Calculated properties

[DFT (r2SCAN)] PrSeCl (space group P4/nmm): E_f = -2.50 eV atom⁻¹